Calculated properties

Compound	Space group	Case	Method	Work function [eV]
BaMg₄Ga	#51	(1 0 2) face	DFT (r2SCAN)	3.01
lanthanum monosilicide (LaSi)	#63	(0 1 0) face	DFT (r2SCAN)	2.22
Zr₅InBi₃	#193	(112̄0) face	DFT (r2SCAN)	3.67
LaPdGa₆	#123	(1 0 2) face	DFT (r2SCAN)	4.35
TaPd₅Te₂	#139	(0 0 1) face	DFT (r2SCAN)	4.36
HfRuIrIn	#216	(1 1 0) face	DFT (r2SCAN)	4.42
Nb₁₆Sn₅C₁₂	#187	(0001) face	DFT (r2SCAN)	5.11
Na₁₄Li	#87	(3 1 0) face	DFT (r2SCAN)	2.90
TiNbRh₂	#139	(2 1 3) face	DFT (r2SCAN)	4.02
CoNiB	#127	(3 1 0) face	DFT (r2SCAN)	4.70
LiTa₃Os₄	#141	(1 1 0) face	DFT (r2SCAN)	4.78
Mn₂Al₂Si	#129	(1 1 3) face	DFT (r2SCAN)	4.61
NaCl-type zirconium monophosphide	-	(1 0 0) face	DFT (r2SCAN)	3.73
Ta₅GaSi₃	#62	(1 0 1) face	DFT (r2SCAN)	4.29
Fe₃Pt	#223	(3 1 0) face	r2SCAN+rVV10	4.37
CrNiB₃	#63	(1 5 0) face	DFT (r2SCAN)	4.93